First-principles data

We ran HSE06 on YZrTiNi9 [R3m] and found that its ΔH_f is -0.27 eV atom⁻¹.
When SrPd₂Al [R3̄m] is calculated with r²SCAN, the ΔH_f is -0.78 eV atom⁻¹.
We ran r²SCAN on Ca₄Pt₂Pd [R3̄m] and found that its ΔH_f is -0.84 eV atom⁻¹.
When FrCuAs [C2/m] is calculated with HSE06 (remark: doubtful: it includes the strain energy of another functional's geometry), the ΔH_f is -0.26 eV atom⁻¹.